{"compound": "α-cristobalite SiO₂(101) with 4.9 single Si-OH groups per nm²", "system": "reaction O-H* + SiH3(NiPr2) → O-SiH3* + HNiPr2 (first ligand exchange), 1.63 nm² slab cell", "method": "r2SCAN+rVV10", "remark": "not checked against measurements", "energy of adsorption before reaction, with negative values for bound states [eV]": -0.82, "energy change on going from the separated reactants to the separated products [eV]": -0.75, "ΔE_rxn from the separated reactants to the adsorbed products, prior to desorption [eV]": -1.20, "energy of desorption of the gaseous product [eV]": 0.45}
{"compound": "bare (101̄0) surface of wurtzite ZnO", "system": "ligand transfer O* + COCl2 → O-COCl* + Cl*, which hands Cl to a top Zn atom (originally bonded to 3 O), lateral cell area of 1.34 nm²", "method": "ωB97M-V//r2SCAN+rVV10", "remark": "not checked against measurements", "energy of adsorption before the reaction step (negative if bound) [eV]": -0.83, "reaction energy relative to the separated reactants [eV]": -3.25}
{"compound": "otherwise H-covered Si(001)-2×1 with rebonded SB steps", "system": "reaction AsH3(g) → AsH2* + H* (dissociative adsorption) at the two atoms of the upper terrace's last dimer (bare Si and bare Si), 4.73 nm² cell", "method": "RPBE//r2SCAN+rVV10", "remark": "not checked against measurements", "energy of adsorption before reaction, with negative values for bound states [eV]": -0.26, "reaction energy from separated reactants to product [eV]": -2.00}
{"compound": "hydroxylated bixbyite In₂O₃(111), OH_br density = 3.4 nm⁻² (br = bridging)", "system": "reaction O-H* + Sn(iPr)(NMe2)3 → O-Sn(iPr)(NMe2)2* + HNMe2 (first ligand exchange), 1.78 nm² slab cell", "method": "r2SCAN+rVV10", "remark": "not checked against measurements", "energy of adsorption before reaction, with negative values for bound states [eV]": -1.80, "energy change on going from the separated reactants to the separated products [eV]": -0.90, "energy change from the separated reactants to the separated products, at the energetically preferred site found [eV]": -2.04, "ΔE_rxn from the separated reactants to the adsorbed products, prior to desorption [eV]": -1.79, "energy of desorption of the gaseous product [eV]": 0.89}
{"compound": "otherwise clean GaN(11-20)", "system": "reaction H2O(g) + H* → OH* + H2(g) (exchange with a surface group; the molecule's H atom bonds to the surface group's H atom, and the rest of the molecule stays on the surface) at a surface Ga atom, periodic cell with a 1.14 nm² cross section", "method": "RPBE//r2SCAN+rVV10", "remark": "not checked against measurements", "energy change on reactant adsorption (adsorbed minus separated) [eV]": -1.09, "final-state energy with the by-product desorbed, referenced to the isolated reactants [eV]": -0.31, "energy of the adsorbed products relative to the separated reactants, prior to desorption [eV]": -0.22, "volatile by-product desorption energy [eV]": -0.08}
{"compound": "β-Si₃N₄(0001) surface with 6.0 NH₂/nm² and 6.0 NH/nm²", "system": "reaction N-Hf(NMe2)3* + NH3 → N-Hf(NH2)(NMe2)2* + HNMe2 (co-reactant's ligand exchange; following N-H* + Hf(NMe2)4 → N-Hf(NMe2)3* + HNMe2; the grafted Hf is bonded to one NH and one NH2 of the surface), 1.50 nm² slab cell", "method": "rev-vdW-DF2//r2SCAN+rVV10", "remark": "not checked against measurements", "energy of adsorption before reaction, with negative values for bound states [eV]": -0.66, "energy change on going from the separated reactants to the separated products [eV]": 0.07, "energy change from the separated reactants to the separated products, at the energetically preferred site found [eV]": -0.04, "ΔE_rxn from the separated reactants to the adsorbed products, prior to desorption [eV]": -0.13, "energy of desorption of the gaseous product [eV]": 0.21}
{"compound": "W(110), with half a layer of O in threefold hollows (2×1)", "system": "etch step *W + *OH + HF(g) → *W-F + H2O(g) (HF turning OH into H2O; once the site has reacted with 1 HF), lateral cell area of 1.13 nm²", "method": "RPBE//r2SCAN+rVV10", "remark": "not checked against measurements", "energy of adsorption before the reaction step (negative if bound) [eV]": -0.26, "energy change of reaction, separated reactants to products after desorption [eV]": 0.08, "most favorable ΔE_r among the sites examined, with reactants and products both at infinite separation [eV]": 0.09, "ΔE_rxn (separated reactants → adsorbed products, before desorption) [eV]": -0.20}
{"compound": "Ge(111) with a monolayer of F (one on each outermost Ge atom)", "system": "etch step (*Ge)3GeF + HF(g) → (*Ge)2GeF2 + *GeH (HF breaking the Ge-Ge back bond), periodic slab with a lateral area of 1.25 nm²", "method": "rev-vdW-DF2//r2SCAN+rVV10", "remark": "not checked against measurements; a structure isn't fully relaxed", "energy change on adsorption of the intact reactant (negative if bound) [eV]": -0.28, "product energy relative to the separated reactants [eV]": 0.59}
{"compound": "H/Si(110) surface, H-covered everywhere but the reaction site", "system": "reaction SiHCl3(g) → SiHCl2* + Cl* (dissociative adsorption) at two bonded surface atoms (bare Ge and bare Ge), 1.25 nm² slab cell", "method": "rev-vdW-DF2//r2SCAN+rVV10", "remark": "not checked against measurements", "energy of adsorption before reaction, with negative values for bound states [eV]": -0.35, "reaction energy from separated reactants to product [eV]": -1.38}
{"compound": "pristine amorphous Al₂O₃ surface", "system": "ligand transfer O* + SF4 → O-SF3* + F*, which hands F to a top Al atom (originally bonded to 3 O), lateral cell area of 1.11 nm²", "method": "rev-vdW-DF2//r2SCAN+rVV10", "remark": "not checked against measurements; a ligand has nearly transferred in the adsorbed state; one patch of a glass that a learned potential made", "energy of adsorption before the reaction step (negative if bound) [eV]": -1.09}
{"compound": "otherwise H-covered Si0.75Ge0.25(001)-2×1", "system": "reaction SiH2Cl2(g) → SiH2Cl* + Cl* (dissociative adsorption) at the two atoms of one dimer (bare Si and bare Si), 2.41 nm² cell", "method": "HSE06-D3(BJ)//r2SCAN+rVV10", "remark": "not checked against measurements; one random arrangement of the alloy", "energy of adsorption before reaction, with negative values for bound states [eV]": -0.52, "reaction energy from separated reactants to product [eV]": -2.57}
{"compound": "bare Ru(0001)", "system": "reaction H2O → OH* + H* (dissociative adsorption), 1.01 nm² cell", "method": "rev-vdW-DF2//r2SCAN+rVV10", "remark": "not checked against measurements", "energy of adsorption before reaction, with negative values for bound states [eV]": -0.60, "reaction energy from separated reactants to product [eV]": -0.90, "energy of reaction from isolated reactants to product, at the best site identified [eV]": -1.11}
{"compound": "InN(0001) with H background coverage around the reaction site", "system": "reaction NH3(g) + CH3* → NH2* + CH4(g) (exchange with a surface group; the molecule's H atom bonds to the surface group's C atom, and the rest of the molecule stays on the surface) at a surface In atom, θ(H) = 3/4, H adsorbed on a neighbouring In atom, in-plane cell area 1.30 nm²", "method": "HSE06-D3(BJ)//r2SCAN+rVV10", "remark": "not checked against measurements", "energy of adsorption before reaction, with negative values for bound states [eV]": -1.62, "energy change on going from the separated reactants to the separated products [eV]": -0.74, "ΔE_rxn from the separated reactants to the adsorbed products, prior to desorption [eV]": -1.12, "energy of desorption of the gaseous product [eV]": 0.38}
{"compound": "bare (110) surface of rutile TiO₂", "system": "ligand transfer O* + SO2Cl2 → O-SO2Cl* + Cl*, which hands Cl to a top Ti atom (originally bonded to 5 O), lateral cell area of 1.15 nm²", "method": "rev-vdW-DF2//r2SCAN+rVV10", "remark": "not checked against measurements; sensitive to the slab's thickness", "energy of adsorption before the reaction step (negative if bound) [eV]": -0.78, "reaction energy relative to the separated reactants [eV]": -1.96}
{"compound": "otherwise hydrogen-terminated Si(001) 2x1 surface", "system": "reaction SiHCl3(g) → SiHCl2* + Cl* (dissociative adsorption; SiHCl2 goes to the C atom and Cl to the Si atom) at the two atoms of one dimer (bare Si and bare C), 2.36 nm² slab cell", "method": "HSE06-D3(BJ)//r2SCAN+rVV10", "remark": "not checked against measurements", "energy of adsorption before reaction, with negative values for bound states [eV]": -0.56, "reaction energy from separated reactants to product [eV]": -2.84}
{"compound": "bare GaAs(111)B-(2×2)", "system": "reaction In(CH3)3(g) → In(CH3)2* + CH3* (dissociative adsorption) at two atoms of one trimer (bare As and bare As), 1.66 nm² slab cell", "method": "RPBE//r2SCAN+rVV10", "remark": "not checked against measurements", "energy of adsorption before reaction, with negative values for bound states [eV]": 0.27, "energy of reaction from isolated reactants to product, at the best site identified [eV]": -0.02}